Simulation summary

[DFT-r2SCAN] Y3RhPt2 in Cmmm: resistivity times mean free path along worst axis = 11.2 ×10⁻¹⁶ Ω m²
[DFT-r2SCAN] UFeB4 in Pbam: resistivity times mean free path along worst axis = 29.4 ×10⁻¹⁶ Ω m², spin polarisation of current = 26 %
[r²SCAN+U+rVV10] LiMn3Br8 in R-3m: resistivity times mean free path along worst axis = 75.5 ×10⁻¹⁶ Ω m², spin polarisation of current = 100 %
[DFT-r2SCAN] Pd2CuAl in P4/mmm: resistivity times mean free path along worst axis = 20.2 ×10⁻¹⁶ Ω m²
[DFT-r2SCAN] BaCa2LaRh in P4/mmm: resistivity times mean free path along worst axis = 29.6 ×10⁻¹⁶ Ω m², spin polarisation of current = -25 %
[r²SCAN+rVV10] Cr2GeVTe6 in R3: resistivity times mean free path along worst axis = 72.9 ×10⁻¹⁶ Ω m², spin polarisation of current = -22 %
[DFT-r2SCAN] Fe2NiCu in Pmmm: resistivity times mean free path along worst axis = 10.5 ×10⁻¹⁶ Ω m², spin polarisation of current = 58 %
[DFT-r2SCAN] Zr6PTe2 in P-62m: resistivity times mean free path along worst axis = 31.8 ×10⁻¹⁶ Ω m²
[DFT-r2SCAN] IrAu4Zn5 in P4/mmm: resistivity times mean free path along worst axis = 13.5 ×10⁻¹⁶ Ω m²
[DFT-r2SCAN] Ir2Cu3Zn4 in C2/m: resistivity times mean free path along worst axis = 24.0 ×10⁻¹⁶ Ω m²
[DFT-r2SCAN] Mg2MnB6 in Pbam: resistivity times mean free path along worst axis = 640 ×10⁻¹⁶ Ω m²
[DFT-r2SCAN] Sr3ZnIn3 in C2/m: resistivity times mean free path along worst axis = 49.7 ×10⁻¹⁶ Ω m²
[DFT-r2SCAN] Sc5Zr5Bi6 in Amm2: resistivity times mean free path along worst axis = 39.9 ×10⁻¹⁶ Ω m²
[DFT-r2SCAN] Sc2Co5GeB2 in P4/mbm: resistivity times mean free path along worst axis = 42.7 ×10⁻¹⁶ Ω m², spin polarisation of current = 96 %
[DFT-r2SCAN] PrRh2B2C in I4/mmm: resistivity times mean free path along worst axis = 16.2 ×10⁻¹⁶ Ω m²
[DFT-r2SCAN] Ni4PdCu3 in P2/c: resistivity times mean free path along worst axis = 10.7 ×10⁻¹⁶ Ω m², spin polarisation of current = 79 %